First-principles data

Task: estimate the GGA-PBEsol result for monoclinic LaY2CuO6 (Pm) (remark: doubtful: the cell and its end members may not have kept one structure).
Answer: mixing energy relative to La3CuO6 and Y3CuO6 in the P2/m structure 27.34 meV per atom